First-principles data

r²SCAN gives Ce3N6Re2 (space group I4/mmm) a formation energy of -1.15 eV/atom.
r²SCAN gives CaNiSb (space group I41md) a formation energy of -0.70 eV/atom.